a-InGaZnO₄, O atom (neighbours Ga at 1.85 Å (which has 4 O), In at 2.08 Å (3 O), In at 2.26 Å (6 O); 3.91 Å from the defect) at an O vacancy holding one H (charge -1; as H on metal; the missing O was bonded to 1 In and 3 Zn; nearest metals Zn at 1.7 Å, Zn at 1.9 Å, Zn at 2.6 Å, In at 3.1 Å and Ga at 3.3 Å) | LAK on r2SCAN geometries (remark: such values missed their lab check; a learned potential made the glass; metals trap two of the electrons, and in HSE06 such forms are almost never as stable as charge +1) | ¹⁷O QCC (C_Q) -3.03 MHz | EFG asymmetry parameter η 0.65